Computed values

rev-vdW-DF2 predicts that the reaction Ni(dmap)2* → Ni(dmap)* + dmap* on Ni/Si-terminated NiSi(111) (dmap: 1-dimethylamino-2-propoxide) has a Ni-O separation at the saddle point for the dissociating bond of 2.72 Å, a magnitude of the imaginary frequency at the transition state in the rigid-slab approximation of 78 cm-1, a transition-state net Bader charge of the adsorbate of -1.70 e and a zero-point energy correction to the forward activation energy of -0.01 eV.